First-principles data

Crystal & Case & Functional & Remark & Result \\
\hline
amorphous SiO₂ with 4.1×10¹⁴ OH/cm² & reaction [C2H3O2]* + Hf(NMe2)4 → NMe2* + [C2H3O2]Hf(NMe2)3 (Hf(NMe2)4 = tetrakis(dimethylamido)hafnium) at a full inhibitor layer of acetic acid (bound by AcOH + OH* → C2H3O2* + H2O; 3.4 per nm²), less one molecule per cell,, 1.45 nm² cell, gas at 10 Pa & transition-state theory on optB88-vdW//r2SCAN+rVV10 & not checked against measurements; an unconfirmed saddle; one patch of a glass that a learned potential made; the slab has a lower form; with estimated vibrations & common logarithm of the net per-site reaction rate in s⁻¹ at 150 °C, competition from other reactions ignored 2.9; common logarithm of the net per-site reaction rate in s⁻¹ at 250 °C, competition from other reactions ignored 1.3; common logarithm of the net per-site reaction rate in s⁻¹ at 350 °C, competition from other reactions ignored 0.3 \\
amorphous HfO₂ with 6.7×10¹⁴ OH/cm² & reaction TiCl4 → TiCl3* + Cl*, 1.19 nm² cell, gas at 10 Pa & transition-state theory on r2SCAN+rVV10 & this method missed its lab check on sticking probabilities; a lower path may exist; a proton moves first, over the path's highest saddle; includes a surface proton's move; one patch of a glass that a learned potential made; other bonds change too; the adsorbed molecule has a nearly broken bond; the product can fall back, so it assumes a further step that takes 1 s & common logarithm of the net per-site reaction rate in s⁻¹ at 150 °C, competition from other reactions ignored -4.8; common logarithm of the net per-site reaction rate in s⁻¹ at 250 °C, competition from other reactions ignored -3.9; common logarithm of the net per-site reaction rate in s⁻¹ at 350 °C, competition from other reactions ignored -3.3; common logarithm of the net per-site reaction rate in s⁻¹ at 450 °C, competition from other reactions ignored -2.9 \\
clean ruthenium (0001) surface & reaction Hhfac → hfac* + H* (by O-H scission; Hhfac = hexafluoroacetylacetone (enol)), 1.01 nm² cell, gas at 10 Pa & transition-state theory on r2SCAN+rVV10 & this method missed its lab check on sticking probabilities; with estimated vibrations & common logarithm of the net per-site reaction rate in s⁻¹ at 150 °C, competition from other reactions ignored 4.2; common logarithm of the net per-site reaction rate in s⁻¹ at 250 °C, competition from other reactions ignored 4.2; common logarithm of the net per-site reaction rate in s⁻¹ at 350 °C, competition from other reactions ignored 4.2; common logarithm of the net per-site reaction rate in s⁻¹ at 450 °C, competition from other reactions ignored 4.1 \\
amorphous Al₂O₃ with 7.2×10¹⁴ OH/cm² & reaction InCp → In* + C5H5* (InCp = (cyclopentadienyl)indium), 1.11 nm² cell, gas at 10 Pa & transition-state theory on r2SCAN+rVV10 & this method missed its lab check on sticking probabilities; a higher saddle may lie on the way; one patch of a glass that a learned potential made; other bonds change too; the adsorbed molecule has a nearly broken bond; the product can fall back, so it assumes a further step that takes 1 s; the slab has a lower form; with estimated vibrations & common logarithm of the net per-site reaction rate in s⁻¹ at 150 °C, competition from other reactions ignored -11.0; common logarithm of the net per-site reaction rate in s⁻¹ at 250 °C, competition from other reactions ignored -11.3; common logarithm of the net per-site reaction rate in s⁻¹ at 350 °C, competition from other reactions ignored -11.6; common logarithm of the net per-site reaction rate in s⁻¹ at 450 °C, competition from other reactions ignored -11.7 \\
amorphous Si3N4 with 4.3 F and 4.3 NH per nm² & reaction SiMe3(NMe2) → SiMe3* + NMe2* (opening one of the surface's Si-N bonds; SiMe3(NMe2) = (dimethylamino)trimethylsilane), 1.16 nm² cell, gas at 10 Pa & transition-state theory on ωB97M-V//r2SCAN+rVV10 & r2SCAN+rVV10 missed its lab check on sticking probabilities; its edge-sharing tetrahedra may be unusually reactive; one patch of a glass that a learned potential made; the product can fall back, so it assumes a further step that takes 1 s; the saddle covers only part of the step; the slab has a lower form; with estimated vibrations & common logarithm of the net per-site reaction rate in s⁻¹ at 150 °C, competition from other reactions ignored -7.6; common logarithm of the net per-site reaction rate in s⁻¹ at 250 °C, competition from other reactions ignored -9.1; common logarithm of the net per-site reaction rate in s⁻¹ at 350 °C, competition from other reactions ignored -10.3; common logarithm of the net per-site reaction rate in s⁻¹ at 450 °C, competition from other reactions ignored -11.1 \\
clean tungsten (110) surface & reaction [C5H4N]* + MoO2Cl2 → Cl* + [C5H4N]MoO2Cl* at a full inhibitor layer of pyridine (bound by pyridine → C5H4N* + ½ H2; 4.7 per nm²), less one molecule per cell,, 1.48 nm² cell, gas at 10 Pa & transition-state theory on optB88-vdW//r2SCAN+rVV10 & not checked against measurements; from a constrained structure, not a true saddle; the product can fall back, so it assumes a further step that takes 1 s; with estimated vibrations & common logarithm of the net per-site reaction rate in s⁻¹ at 250 °C, competition from other reactions ignored -0.6; common logarithm of the net per-site reaction rate in s⁻¹ at 400 °C, competition from other reactions ignored -0.6; common logarithm of the net per-site reaction rate in s⁻¹ at 550 °C, competition from other reactions ignored -2.5 \\